Computed values

one Ne atom on free-standing monolayer 1H-MoS2 with two neighbouring S vacancies in the upper face; HSE06-D3(BJ) on r2SCAN+rVV10 geometries (remark: r2SCAN+rVV10 missed its lab check on the few such cases measured); adsorption energy (in its physisorption well on the upper side, negative if bound): -0.059 eV
clean InN(000-1)-(2×2) surface with In adatoms, reaction GaCH3(g) → GaCH3* (adsorption of a growth species), surface supercell of 1.30 nm²; HSE06-D3(BJ)//r2SCAN+rVV10 (remark: not checked against measurements; a bond of the slab itself opens); adsorption energy (negative if bound): -4.33 eV
atomic S adsorbate on the Ru(10-11) slab, S areal density 1.5 nm⁻², minimum-energy site; RPBE on rescaled rev-vdW-DF2 geometries (remark: the same calculation in rev-vdW-DF2 missed its lab check on pure metals); adsorption energy (S taken from gaseous H2S minus H2, negative if exothermic): -2.55 eV